Calculated properties

ordered W0.375Mo0.625 [Pmm2] was studied in r2SCAN, where its density of states within about 0.4 eV of the Fermi energy equals 0.527 states/eV per atom.
Within SG4, a Mg_In center (site 5 of 5) in Al2As4In5N3 [R3m] (1 in 15) is found to have a density of states within about 0.4 eV of the Fermi energy of 0.099 states/eV per atom.
Within r2SCAN, a V_Ga[0] center in GaIrMnPt [I-4m2] (32-atom cell) is found to have a density of states within about 0.4 eV of the Fermi energy of 0.352 states/eV per atom, a net spin magnetic moment per cell of 0.030 μ_B and a largest atomic spin magnetic moment of 3.969 μ_B.
Bi3In3Se8 [R-3m] was studied in LDA, where its density of states within about 0.4 eV of the Fermi energy equals 0.232 states/eV per atom.
O6SbSr3 [R-3] was studied in AM05, where its density of states within about 0.4 eV of the Fermi energy equals 0.854 states/eV per atom.
A V_Pd[0] center (site 5 of 5) in AuPd14Zr [P4/mmm] (32-atom cell) was studied in r2SCAN, where its density of states within about 0.4 eV of the Fermi energy equals 1.138 states/eV per atom.
Within optB88-vdW, MgRhY [Pnma] is found to have a density of states within about 0.4 eV of the Fermi energy of 0.524 states/eV per atom.
Cr substituting for Fe (13-fold site) in Fe5Al8 [I-43m] (1 in 10) was studied in PBEsol, where its density of states within about 0.4 eV of the Fermi energy equals 0.558 states/eV per atom, its degree of spin polarisation around E_F equals -24.75 % and its largest atomic spin magnetic moment equals 1.788 μ_B.
C6CrNb4Zr [P2/m] was studied in HSE12s (remark: not the ground state), where its density of states within about 0.4 eV of the Fermi energy equals 0.227 states/eV per atom, its degree of spin polarisation around E_F equals 3.62 % and its largest atomic spin magnetic moment equals 2.748 μ_B.
Within r2SCAN, Sc substituting for Y in YB4 [P4/mbm] (1 in 8) is found to have a density of states within about 0.4 eV of the Fermi energy of 0.114 states/eV per atom.
A Mn_Cu center in AgAl6Cu [Fm-3m] (1 in 4) was studied in LDA, where its density of states within about 0.4 eV of the Fermi energy equals 0.409 states/eV per atom, its net spin magnetic moment per cell equals 2.285 μ_B and its largest atomic spin magnetic moment equals 2.300 μ_B.
A S_Rh[0] center in Bi2Rh3S2 [I213] (28-atom cell) was studied in HSE06, where its density of states within about 0.4 eV of the Fermi energy equals 0.321 states/eV per atom.
Sb substituting for Si in Nb4SiC2 [Cmcm] (1 in 6) was studied in PBEsol, where its density of states within about 0.4 eV of the Fermi energy equals 0.431 states/eV per atom.
Within PBEsol, a Vac_V[0] center (14-fold site) in Al2CV6 [Immm] (36-atom cell) is found to have a density of states within about 0.4 eV of the Fermi energy of 0.830 states/eV per atom.
Within r2SCAN, Hf3CN2 [P4/mmm] is found to have a density of states within about 0.4 eV of the Fermi energy of 0.238 states/eV per atom.
Within HSE06, a V_Hf[0] center (next to 4 C and 2 N) in CHfNZr [I-4m2] (32-atom cell) is found to have a density of states within about 0.4 eV of the Fermi energy of 0.179 states/eV per atom.
Within PBEsol, an Au_Ag[0] center in AgAu4Mg2Zn [P4/mmm] (32-atom cell) is found to have a density of states within about 0.4 eV of the Fermi energy of 0.271 states/eV per atom.
Within LDA, B1 CNb is found to have a density of states within about 0.4 eV of the Fermi energy of 0.386 states/eV per atom.
Within PBEsol, a Ga_Si center (5-fold site) in Pd4Si3Sr2Zn [P-4m2] (6.67% Ga) is found to have a density of states within about 0.4 eV of the Fermi energy of 0.506 states/eV per atom.
Ag3Li4 [I4/mmm] was studied in AM05, where its density of states within about 0.4 eV of the Fermi energy equals 0.315 states/eV per atom.
HgIn6Te4 [P-1] was studied in r2SCAN, where its density of states within about 0.4 eV of the Fermi energy equals 0.324 states/eV per atom.
An O_i[0] center in CoRu5W2 [Amm2] (32-atom cell) was studied in HSEsol, where its density of states within about 0.4 eV of the Fermi energy equals 0.568 states/eV per atom.
Within PBEsol, a V_Al[0] center (site 3 of 3) in AgAl5 [P4/mmm] (24-atom cell) is found to have a density of states within about 0.4 eV of the Fermi energy of 0.393 states/eV per atom.
A Nb_Ir center in rutile IrO2 (1 in 8) was studied in PBEsol, where its density of states within about 0.4 eV of the Fermi energy equals 0.413 states/eV per atom.